hydroxyl-covered monoclinic ZrO2(-111) with a bridging OH density of 4.5 × 10¹⁴ cm⁻², surface Zr atom (bonded to 6 O, and to F of the adsorbate; 1.6 Å below the adsorbate-free surface's top heavy atom) beside reacted CF3COOH (split into C2F3O2 (on Zr) and H (on O)), surface coverage 0.75 nm⁻²; PBEsol ΔSCF on r2SCAN+rVV10 geometries (remark: its lab check passed, but had no case like this; its calibration, in a metal, may not carry over; other products may be lower; less sure for a transition metal in a compound); binding energy Eb of the zirconium 3d5/2 level with respect to the vacuum level of the surface without adsorbates (calibrated to one measured line) 185.56 eV
(2×1)-reconstructed Si(100) surface with one Si–OH and one Si–H per dimer, all Si–OH on the same side of the row, Zr atom (bonded to 4 Cl, and to 2 O of the surface) of intact adsorbed ZrCl4, surface coverage 0.85 nm⁻²; r2SCAN ΔSCF on r2SCAN+rVV10 geometries (remark: its lab check passed, but had no case like this; its calibration, in a metal, may not carry over; less sure, as electrons probably drifted into a level that the hole pulls down; less sure for a transition metal in a compound); binding energy Eb of the zirconium 3d5/2 level with respect to the vacuum level of the surface without adsorbates (calibrated to one measured line) 186.66 eV
silanol-terminated SiO2 (α-cristobalite, (101) face) with 4.9 single ≡Si–OH sites per nm², Zr atom (in C7H12NZr; bonded to H, N and 5 C, and to O of the surface) of the adsorbed product of the step O-Zr(C5H5)(NMe2)2* → O-ZrH(C5H5)(NMe2)* + MeN=CH2 (earlier: ZrCp(NMe2)3 binds at O-H and loses NMe2 as HNMe2), surface coverage 0.61 nm⁻²; PBEsol ΔSCF on r2SCAN+rVV10 geometries (remark: its lab check passed, but had no case like this; its calibration, in a metal, may not carry over; the product may have lower forms; less sure for a transition metal in a compound); binding energy Eb of the zirconium 3d5/2 level with respect to the vacuum level of the surface without adsorbates (calibrated to one measured line) 186.34 eV